When K₂PbF₆ in P31c is calculated with r2SCAN, the electronic permittivity is 2.16, the lowest optical vibration at Γ is 44 cm⁻¹, the highest vibration at Γ, with the longitudinal shift is 517 cm⁻¹ and the mean frequency of the polar vibrations is 116 cm⁻¹.
When CsNb2HO5 in Pna21 (gap: HSE06, wavelength: 589, thickness: 500) is calculated with r2SCAN, the theoretical Kane energy of the transition across the least direct gap is 0.00 eV.
When Cu₂Si₃P₅ in Imm2 (temperature: 1200) is calculated with PET-MAD, by classical dynamics at 300 K, the linear thermal expansion at 300 K in dynamics under a universal potential is 7.2 10⁻⁶/K.
We ran r2SCAN on AlB₂P₃O₁₂ in C2 and found that its electronic permittivity is 2.58, its lowest optical vibration at Γ is 80 cm⁻¹ and its highest vibration at Γ, with the longitudinal shift is 1286 cm⁻¹.